Simulation summary

Q: What does r2SCAN+U give for RbCu<sub>2</sub>SnF<sub>8</sub> (space group P-1)?
A: The average Rb Bader charge is 0.92 e, the average Cu Bader charge is 1.13 e, the average Sn Bader charge is 2.83 e and the average F Bader charge is -0.75 e.

Task: estimate the r2SCAN+rVV10 result for YGaSe2 (space group R-3m).
Answer: m<sub>n</sub>* parallel to the (001) plane 0.43 m0 and conduction-band effective mass along c 1.5 m0